DFT results

* wurtzite GaN in P63mc, Fe on Ga's site next to interstitial N, charge +1, spin 5/2, about C1 symmetry, nucleus: Ga with 4 N at 1.89 to 2.09 Å, 3.48 Å from the atom with the most spin: r2SCAN on HSE06 geometries (remark: a state with opposed spins is lower; not HSE06's ground state; the isotropic part lacks core polarization; in a test radical the isotropic part was over 25% off the all-electron value) A_iso(⁶⁹Ga) 14.6 MHz, axial hyperfine coupling constant b of ⁶⁹Ga (with A∥ = a + 2b) 3.10 MHz
* β-Ga2O3 in C2/m, #12, nitrogen dopant on an oxygen site adjacent to a sulfur dopant on an oxygen site, charge 0, spin 1/2, on the O site with 3 Ga at a mean 1.91 Å and the O site with 3 Ga at a mean 1.87 Å, about C1 symmetry, nucleus: Ga with 1 N at 1.94 Å and 5 O at 1.95 to 2.14 Å, 1.94 Å from the atom with the most spin: HSE (remark: this charge is never the stable one; the isotropic part lacks core polarization) A_iso(⁶⁹Ga) -112 MHz, axial hyperfine coupling constant b of ⁶⁹Ga (with A∥ = a + 2b) 1.79 MHz
* zinc-blende GaP in F-43m, #216, oxygen dopant on a phosphorus site adjacent to the gallium vacancy, charge -1, spin 1/2, about C1 symmetry, nucleus: Ga with 4 P at 2.34 to 2.38 Å, 2.34 Å from the atom with the most spin: PBEsol on HSE06 geometries (remark: the isotropic part lacks core polarization) A_iso(⁶⁹Ga) -20.6 MHz, axial hyperfine coupling constant b of ⁶⁹Ga (with A∥ = a + 2b) 1.40 MHz